Calculated properties

dimerized Si(100)-(2×1), θ(H) = 1 ML, one H on every dimer atom, reaction Si-H* + InMe3 → Si-InMe2* + CH4 (ligand exchange on a hydrogen-ended surface), 1.18 nm² surface cell by transition-state theory on RPBE//r2SCAN+rVV10 (remark: not checked against measurements) -> base-10 logarithm of the per-site rate (s⁻¹, per free site) of barrier crossing from the gas at 1 Torr and 100 °C -19.9, base-10 logarithm of the per-site rate (s⁻¹, per free site) of barrier crossing from the gas at 1 Torr and 200 °C -15.7, base-10 logarithm of the per-site rate (s⁻¹, per free site) of barrier crossing from the gas at 1 Torr and 300 °C -12.9, base-10 logarithm of the per-site rate (s⁻¹, per free site) of barrier crossing from the gas at 1 Torr and 400 °C -10.9
hydroxylated α-cristobalite SiO2(101) (single silanols, 4.9 OH/nm²), reaction O-SiHMe2* + H → O-SiHMe(CH2)* + H2 (hydrogen abstraction by a radical; following O-H* + SiH2Me2 → O-SiHMe2* + H2; the grafted Si is bonded to one O of the surface), 1.63 nm² supercell by transition-state theory on r2SCAN+rVV10 (remark: not checked against measurements) -> log10 reaction rate (s⁻¹ per free site, from the gas, 1 Torr, 100 °C) 3.6, log10 reaction rate (s⁻¹ per free site, from the gas, 1 Torr, 200 °C) 4.0, log10 reaction rate (s⁻¹ per free site, from the gas, 1 Torr, 300 °C) 4.3, log10 reaction rate (s⁻¹ per free site, from the gas, 1 Torr, 400 °C) 4.5